Computed values

At the rev-vdW-DF2//r²SCAN+rVV10 level, the reaction [S]* + Ru(tmm)(CO)3 → [S]Ru(tmm)(CO)2* + CO (Ru(tmm)(CO)3 = tricarbonyl(trimethylenemethane)ruthenium) at a full inhibitor layer of butanethiol (bound by BuSH → C4H9* + S* + ½ H2; 2.7 per nm²), less one molecule per cell, on clean (110) surface of tungsten (lateral cell area: 1.48 nm²) (remark: not checked against measurements; a lower path may exist; the top may be a constrained point on the way into the layer) shows a saddle-point energy relative to the isolated reactants of -0.39 eV.
At the ωB97M-V//r²SCAN+rVV10 level, the reaction O-H* + Ru(EtCp)2 → O-Ru(EtCp)* + EtCpH (Ru(EtCp)2 = bis(ethylcyclopentadienyl)ruthenium) at a full inhibitor layer of (dimethylamino)trimethylsilane (bound by SiMe3(NMe2) + H* → SiC3H9* + C2H7N; 2.8 per nm²), less one molecule per cell, on a-SiO2 (4.1 OH/nm²) (lateral cell area: 1.45 nm²) (remark: not checked against measurements; one patch of a glass that a learned potential made; the slab has a lower form) shows a saddle-point energy relative to the isolated reactants of 1.85 eV, a transition-state energy relative to the adsorbed state of 2.74 eV, a ΔE, separated reactants → adsorbed products of 0.72 eV and a reaction energy from the separated reactants to the separated products of 2.04 eV.